Computed values

| Compound | Symmetry | Case | Method | Remark | Result |
|---|---|---|---|---|---|
| AlSb | F-43m | Sn on Sb's site, charge -1 | DFT (r2SCAN) | - | Sn off-centering distance d$_{off}$ 0.01 Å |
| gas-phase dissociation MgCl(OEt) → MgCl + OEt | - | - | PBE0-D3(BJ)//ωB97X-D3(BJ) | not checked against measurements; a structure keeps a stray imaginary mode | bond dissociation energy at 0 K 3.72 eV |
| Si-terminated hexagonal MoSi$_{2}$(10$\bar{1}$1) with adsorbed NO | - | - | rev-vdW-DF2 | some starts fell apart, so it may be short-lived | d(N_ads–Si_surf), shortest 1.82 Å; d(O_ads–Si_surf), shortest 1.74 Å; d(O_ads–Mo_surf), shortest 2.37 Å; nitrogen–oxygen bond length in the adsorbate 1.54 Å |
| alpha-cristobalite SiO$_{2}$ (101) surface, single silanol coverage 4.9 /nm² | - | reaction O-H* + RuCp2 → O-Ru(C5H5)* + CpH (first ligand exchange), surface supercell of 1.63 nm² | rev-vdW-DF2//r²SCAN+rVV10 | r2SCAN+rVV10 missed its lab check on barriers | activation barrier relative to the adsorbed state 1.72 eV; ΔE$_{TS}$ with reactants at infinite separation as reference 1.01 eV; activation energy of the reverse reaction starting from the adsorbed products 0.61 eV; overall activation energy, largest rise from any state to a later one, with desorption included 2.88 eV |
| the gas-phase dissociative ionization e⁻ + NiI(NH2) → NiI⁺ + NH2 + 2 e⁻ | - | - | B2GP-PLYP-D3(BJ)//ωB97X-D3(BJ) | not checked against measurements; a ground state's spin is unsure; an electronic state is unsure | thermochemical threshold at 0 K 11.60 eV |
| Ga-Zn-O in the amorphous phase (Ga:Zn at. ratio 1:1) | - | Ga atom (bonded to 4 O; 3.87 Å from the defect) at interstitial H (charge -1; as H on metal; nearest metals Zn at 1.6 Å, Ga at 2.2 Å, Ga at 2.4 Å, Ga at 2.9 Å and Ga at 3.0 Å) | LAK on r²SCAN geometries | such values missed their lab check; a learned potential made the glass; usually not the lowest form at this charge | C_Q (e²qQ/h) of ⁷¹Ga 8.2 MHz |
| aqueous oxidation of the Si-H bond of Si(OSiH3)2(SiH3)-H (a cluster model of silicon's native oxide) by peracetic acid | - | explicit solvation by 3 extra waters, 1 molar etchant, oxidation in more than one elementary step | ωB97M-V/SMD//B3LYP-D4 | this method missed its lab check | gas-phase ΔE$_{el}$ part of the activation Gibbs energy at 25 °C 40.2 kJ/mol; implicit solvation contribution to the free energy barrier at 25 °C -10.2 kJ/mol; ΔZPE‡ at 25 °C 6.5 kJ/mol; thermal contribution to the activation enthalpy (excluding zero-point energy) at 25 °C -5.3 kJ/mol; −TΔS contribution to ΔG‡ at 25 °C 70.3 kJ/mol |
| Ru(10$\bar{1}$1) with adsorbed CH$_{3}$C(C)CHC(CH$_{3}$)CH$_{2}$O | - | - | rev-vdW-DF2 | - | d(C_ads–Ru_surf), shortest 2.04 Å; d(O_ads–Ru_surf), shortest 2.08 Å; r$_{max}$(C–C), adsorbate-internal bonds 1.54 Å; carbon–oxygen bond length in the adsorbate 1.44 Å |
| Al substituting for Ga, with H added, near the a-HfO$_{2}$/a-InGaZnO$_{4}$ interface | - | 6.4 Å into the a-InGaZnO$_{4}$ from interface 1 | HISS | one site in one model; not checked against measurements | passivation reaction energy referenced to H$_{2}$ molecules, with the Fermi level at mid-gap of amorphous InGaZnO$_{4}$ (negative = exothermic) -2.02 eV |
| freestanding ZrO$_{2}$ membrane with (010) faces and 6 cation layers, derived from the monoclinic P21/c polymorph | - | double-sided H$_{2}$O adsorption, 1 per side per 27 Å² cell | one-shot HSE06 on r²SCAN+rVV10 orbitals and geometries | the same calculation in r2SCAN+rVV10 missed its lab check | E$_{surf}$ (mean of both faces, relative to the crystal and free H2O at 0 K) 0.6 J m⁻²; average adsorption energy E$_{ads}$ per H$_{2}$O molecule, referenced to the clean slab (negative if favourable) -1.127 eV |
| Mg in place of Ga at the 180° domain wall on (21-30) in wurtzite GaN | - | an IDB* with a kink every 2½ cells, whose step moves those kinks, charge -1, one defect per 87 Å² of wall | HSE06 on r²SCAN+rVV10 geometries | not checked against measurements; uncorrected for its images' field, which can attract the wall | binding energy of the defect to the domain wall, positive for attraction 0.081 eV; defect energy offset between the two domains, magnitude 0.000 eV |
| the gas-phase protolysis TaBr5 + N2H4 → Ta(NH2NH)Br4 + HBr | - | - | ωB97M-V//ωB97X-D3(BJ) | this method missed its lab check on activation energies | relative enthalpy ΔH of the singlet TS in step 1 of 2 at 298 K (separated reactants as zero) -30.6 kJ/mol |